{"formula": "bare Si(100), with buckled dimers (p(2×2))", "case": "S atom (in FS; bonded to F, and to Si of the surface) of reacted SF4 (split into FS (on Si) and 3 × F (on Si)), coverage 0.85 per nm²", "xc": "r²SCAN ΔSCF on r²SCAN+rVV10 geometries", "remark": "not checked against measurements; other products may be lower", "S 2p3/2 binding-energy shift excluding final-state relaxation, relative to S coordinated to 4 F in gaseous SF4 [eV]": -5.70}